DFT results

tetragonal LaZn₃Si in #107, (100)-oriented surface, film thickness 6.2 Å by DFT (PBEsol) => DOS within ~0.2 eV of E_F 0.507 states/eV per atom
tetragonal V₅Mo₄Rh in #123, (101)-oriented surface, film thickness 5.9 Å by DFT (r2SCAN) => DOS within ~0.2 eV of E_F 0.898 states/eV per atom
monoclinic FeRhS₄ in #14 by hybrid DFT (HSE06) => calculated VBM–CBM gap 0.00 eV
trigonal La₃ZnIn₂ in #164, (101̄0)-oriented surface, film thickness 9.4 Å by DFT (LDA) => calculated VBM–CBM gap 0.00 eV
orthorhombic Pd₃Ni₄Ge₄ in #44, Si incorporated on the Ge sublattice (9-fold site), on 1 of 12 sublattice sites by hybrid DFT (HSE06) => substitution energy -0.54 eV
rhombohedral MgCd₄S₃Se₂ in #160, (112̄0)-oriented surface, film thickness 8.3 Å by DFT (PBEsol) => calculated smallest direct gap 1.719 eV
hexagonal La₃AuAl₃Si₂ in #189 by DFT (r2SCAN) => lattice constant a 7.292 Å, unit cell dimension c 4.434 Å, density 6.106 g/cm^3, average nearest-neighbour interatomic distance 2.890 Å, average distance between Au and its 9 nearest neighbours 2.865 Å
tetragonal Ti₂TaMn in #123, (110)-oriented surface, film thickness 16.8 Å by hybrid DFT (HSE06) => DOS within ~0.2 eV of E_F 0.625 states/eV per atom
cubic AuAgSb in #216, (110)-oriented surface, film thickness 4.5 Å by DFT (r2SCAN) => calculated VBM–CBM gap 0.00 eV
orthorhombic WGeSi in #42 by DFT (r2SCAN) => lattice constant a 4.619 Å, b-axis lattice constant 4.621 Å, unit cell dimension c 24.01 Å
Ca2SiO4 in C2/c by hybrid DFT (HSE06) => calculated VBM–CBM gap 6.21 eV
perovskite CsCaH₃, neutral missing Ca atom, simulation box of 40 atoms by DFT (PBEsol) => cell spin magnetic moment 2 Bohr magnetons, maximum local spin moment 0.076 Bohr magnetons